Calculated properties

Q: What does HSE06 give for CaMgCdBr6 [P312, trigonal]?
A: The computed minimum direct energy gap is 4.61 eV.

Experimentally, ZnS (P63mc) has a band gap of 3.83 eV (8H).
Q: What does r2SCAN give for 8H-ZnS [P63mc, hexagonal]?
A: The computed minimum direct energy gap is 2.72 eV.

Task: estimate the r²SCAN+rVV10 result for Ba2CaBr6 [P-62m, hexagonal].
Answer: computed minimum direct energy gap 3.79 eV

Q: What does HSE06 give for Sr2SnS3F2 [Pnma, orthorhombic]?
A: The computed minimum direct energy gap is 3.21 eV.

Q: What does r2SCAN give for Rb2Sb4O7 [P-1, triclinic]?
A: The computed minimum direct energy gap is 1.66 eV.

Task: estimate the r²SCAN+rVV10 result for Na3AuS2 [R-3c, rhombohedral].
Answer: computed minimum direct energy gap 3.34 eV

Task: estimate the HSE06 result for PdZr3S6 [P31m, trigonal].
Answer: computed minimum direct energy gap 1.56 eV

Q: What does HSE06 give for beta-Er2Si2O7 (remark: 4f levels left out)?
A: The computed minimum direct energy gap is 6.71 eV.

Task: estimate the HSE06 result for SbS2F7 [P1, triclinic].
Answer: computed minimum direct energy gap 2.31 eV

Task: estimate the HSE06 result for RhReAs2Te2 [P21, monoclinic].
Answer: computed minimum direct energy gap 1.08 eV and computed E_gap with SO coupling 0.69 eV

Task: estimate the HSE06 result for TiNF [P4/nmm, tetragonal].
Answer: computed minimum direct energy gap 2.24 eV

Task: estimate the HSE06 result for Na2SiO3 [Cc, monoclinic].
Answer: computed minimum direct energy gap 5.93 eV